First-principles data

* CePt4B (space group P6/mmm): PBE formation enthalpy -0.8 eV atom⁻¹
* Ti4Be3Si3 (space group Pmmm): r2SCAN atomic volume 13 A^3/atom
* CuSeO3 (copper(II) selenite) (space group P4/nmm): r²SCAN+rVV10 formation enthalpy -0.4 eV atom⁻¹; vs measured: CuSeO3 (phase not stated): formation enthalpy -386.9 kJ/mol (single crystal, 298.15 K, solution calorimetry)
* Zr3Se2Br6 (space group P-3m1), no spin: r²SCAN+rVV10 formation enthalpy -1.6 eV atom⁻¹
* LiYAu2As2 (space group P-3m1), no spin: r2SCAN atomic volume 20 A^3/atom
* SnPbO2 (space group Pc): r²SCAN+rVV10 density 7.72 g/cc, energy above the convex hull of competing phases 114 meV atom⁻¹, cohesive energy 4.42 eV atom⁻¹
* NiMgF4 (space group Cmmm): r²SCAN+U atomic volume 11 A^3/atom
* Ni2LiF6 (space group R3): r²SCAN+U atomic volume 11 A^3/atom